Compound & Case & Method & Remark & ΔE relative to AbBcA BaAcB stacking [meV per unit cell] \\
\hline
bilayer of α-In2Se3-type Al2Se3 (fourfold side down) in AbBcA CbBaC stacking & sites labeled bottom to top, uppercase for anions and lowercase for cations & HSE06-D3(BJ) on r2SCAN+rVV10 geometries & not checked against measurements; sensitive to the layer spacing, which this method didn't relax & 2.38 \\